Computed values

La3CuN3 (P4/mmm) | BEEF-vdW | mean density of states in a window of roughly ±0.2 eV centred on EF: 0.251 states/eV per atom
Ta3PtN (Pm-3m) | HSE | mean density of states in a window of roughly ±0.2 eV centred on EF: 0.546 states/eV per atom | VRH shear modulus G: 74.88 GPa | aggregate Young's modulus Y (VRH): 206.3 GPa | second-order elastic constant C11: 366.1 GPa | second-order elastic constant C12: 237.3 GPa | second-order elastic constant C44: 82.82 GPa
VAu (P4/nmm), in the unit cell of TiAu | HSE | mean density of states in a window of roughly ±0.2 eV centred on EF: 0.467 states/eV per atom | electron spin polarization in an energy window around EF: -5.27 % | largest local spin magnetic moment μ_spin: 1.754 μ_B
AlPd3 (Pm-3m) | GGA-PBEsol | mean density of states in a window of roughly ±0.2 eV centred on EF: 0.798 states/eV per atom | average electron speed at the Fermi level: 3.584 10⁵ m/s